Ba2SrUO6 (Fm-3m): theory against experiment

Lattice constant a: calculated: HSE06 8.891 Å | expt.: 8.84 Å (cubic ordered perovskite, cubic or slightly distorted cubic)